Compound  Space group  System  Functional  Remark  Result
SrMgGa4  P6/mmm  (11-20) surface plane, 9.1 Å thick film  mBEEF  -  work function 3.77 eV
yttrium sesquiselenide  C2/m  V_Se^{0} defect (site 2 of 2), 30-atom supercell  r²SCAN  doubtful: the moment doesn't fit the electron count, so bands are partly filled on this k-mesh  theoretical widest gap near the Fermi level 0.998 eV; theoretical gap between filled and empty levels 0.000 eV
Mg2NiAg  P4/mmm  (110) surface plane, 10.8 Å thick film  r²SCAN  -  work function 3.99 eV
Mg2HfO4  C2/m  (100) surface plane, 10.6 Å thick film  HSE  -  theoretical band gap 5.62 eV
ordered Ga0.4Al0.6P0.2As0.8  Imm2  -  HSE  -  energy of formation -0.57 eV per atom
Pb3S2Se  P4/mmm  Al_Pb defect (next to 5 S and 1 Se), 1 in every 12 substituted  HSE  doubtful: the cells may differ in a second way, such as a distortion that only some of them made, so their differences needn't come from the stated change  theoretical widest gap near the Fermi level 0.979 eV; theoretical gap between filled and empty levels 0.000 eV
RuCo3  P-6m2  V_Ru^{0} defect, 36-atom supercell  r²SCAN  -  density of states within about 0.4 eV of the Fermi level 1.008 states/eV per atom; spin polarisation near the Fermi level -38.05 %; largest spin moment on one atom 1.939 μB
CaZnSbH  R-3m  -  GGA-PBEsol  -  theoretical smallest direct gap 1.463 eV